DFT results

r2SCAN+rVV10 run on AuTlS₂ (#122) finished: density = 7.74 g/cc, signed distance to the hull of all other phases (positive above) = 198 meV atom⁻¹, E_coh = 3.12 eV per atom, DOS at the Fermi level = 0.03 per eV per atom
r2SCAN run on Sc₃As₂S (#71) finished: lowest principal value of ρe-ph at 300 K from the r2SCAN functional = 16.36 micro-ohm cm, resistivity ratio of the least conductive to the most conductive direction at the r2SCAN level = 1.04, electrical resistivity due to phonon scattering at 77 K, calculated with Ziman's formula and the r2SCAN functional = 1.63 micro-ohm cm, r2SCAN relative temperature coefficient of the electron-phonon resistivity, d(ln ρ)/dT, at 300 K = 0.389 % per K, τ_Drude (300 K, r2SCAN) = 16.2 fs, Drude plasma frequency calculated with r2SCAN = 4.25 eV